DFT results

Compound & Space group & Case & Theory & Remark & Isotropic ¹⁷O hyperfine coupling a [MHz] & Axial ¹⁷O hyperfine coupling b (A∥ = a + 2b) [MHz] & Quadrupole coupling eQVzz/h of ¹⁷O [MHz] & Field-gradient asymmetry η & Net spin on the atom (in its Voronoi cell) [electrons] & Net s spin on the atom (in its PAW sphere) [electrons] \\
\hline
alpha-Al2O3 & R-3c & Pd on Al's site, charge 0, spin 1/2, about C1 symmetry, nucleus: O with 3 Al at 1.87 to 2.02 Å and 1 Pd at 2.01 Å, 2.01 Å from the atom with the most spin, mean of 3 alike & DFT-HSE06 & - & -17.1 & -4.64 & -4.30 & 0.74 & 0.021 & 0.002 \\
HfO2 & Pca21 & Y on Hf's site next to a vacancy of O, charge +2, spin 1/2, on the O site with 3 Hf at a mean 2.10 Å, about C1 symmetry, nucleus: O with 3 Hf at 2.11 to 2.17 Å and 1 Y at 2.82 Å, 2.63 Å from the atom with the most spin & DFT-HSE06 & the electron may be partly the host's own & -8.03 & -5.57 & -1.58 & 0.81 & 0.031 & 0.001 \\